γ-Fe: calculated and measured properties

Lattice constant a. Calculations give 3.481 Å with GGA-PBE and 3.647 Å with r²SCAN. Experiment gives 3.6 Å (γ (fcc)).

Band gap. Calculations give 0.00 eV with PBE+rVV10L, 0.00 eV with AM05, 0.00 eV with PW91, 0.00 eV with HSE06, 0.00 eV with MS2, 0.00 eV with LDA (VWN), 0.00 eV with r2SCAN+SOC, 0.00 eV with r²SCAN, 0.00 eV with MS-B86bl, 0.00 eV with PBE+D2 and 0.00 eV with SCAN. Measurements give 0 eV (gamma, metallic, no gap).

C44. Calculations give 184.7 GPa with GGA-PBE, 169.3 GPa with PET-OMat-S (machine-learned potential) and 192.3 GPa with PBE+rVV10L. Measurements give 77 GPa (γ (fcc), single crystal, 1428 K, adiabatic, approximate).